Hg2Ir2O7 (space group Fd-3m, no. 227)
functional: r2SCAN+rVV10
remark: the magnetic order is undecided
magnetic moment: 0.10 μB per atom

NaBC4N4 (111) (space group Fd-3m, no. 227)
functional: DFT (r2SCAN)
IP: 8.58 eV

BaRh2Si9 (010) (space group C2/c, no. 15)
functional: DFT (r2SCAN)
electron work function: 4.42 eV

ZrTaN (001) (space group P4/nmm, no. 129)
functional: DFT (r2SCAN)
remark: on (001), next to N and Zr
ΔE‡_diss(H2*, r²SCAN): 0.64 eV
kinetic barrier to dissociative adsorption of H2 gas with the r2SCAN meta-GGA: 0.457 eV
H2 dissociated-state energy with the fragments next to each other (r2SCAN meta-GGA): 0.32 eV
energy of the H2 dissociation transition state with the r2SCAN functional: 0.46 eV

Ca16Zr15TiO48 (space group P-1)
functional: r2SCAN0
frequency of the softest optical mode at the Brillouin-zone center: 71 cm^-1
frequency of the highest optical mode at q = 0 neglecting LO–TO splitting: 804 cm^-1

Ho2NiSi3 (space group Fmmm)
functional: r2SCAN with the RPA's correction
average vacancy-set energy with RPA correction: 2.35 eV

Sc7V9O24 (space group P1), (111) surface, on: cation
functional: r2SCAN+U
energy of adsorption of NH3 at a metal or metalloid ion site: -1.02 eV

Sm2HgO4 (space group C2/m)
functional: hybrid DFT (HSE06)
remark: 4f levels left out
computed band gap: 3.85 eV

La7TeBr12 (space group R-3, no. 148)
functional: r2SCAN+rVV10
bulk elastic modulus: 22 GPa

Y6TeO12 (0001) (space group R-3, no. 148)
functional: G0W0@r2SCAN, with the vacuum from r2SCAN
EA (G0W0): 2.36 eV
E_vac − E_VBM (G0W0, lowest-energy surface): 7.85 eV

NaLaPb2 (space group P4/mmm)
functional: DFT-LDA
magnetic moment: 0.00 μB per atom

InNb6Te8 (space group P-6, no. 174)
functional: DFT (r2SCAN)
magnetic moment: 0.00 μB per atom

Ag6(TeO6)(O2) (space group R-3, no. 148)
functional: hybrid DFT (HSE06)
computed E_g^dir: 0.71 eV

TiNb2B4 (space group Immm, no. 71)
functional: DFT (r2SCAN)
ρ: 6.45 g/cc
signed distance to the hull of all other phases (positive above): 18 meV per atom
energy of cohesion: 6.99 eV/atom
D(E_F): 0.18 per eV per atom

GeSe2 (110) (space group Fdd2, no. 43)
functional: r2SCAN+rVV10
semilocal electron affinity χ = E_vac − E_C: 4.15 eV
ionization potential (semilocal DFT): 5.98 eV

Sc2NpO6 (space group P321, no. 150)
functional: DFT (r2SCAN)
bulk elastic modulus: 156 GPa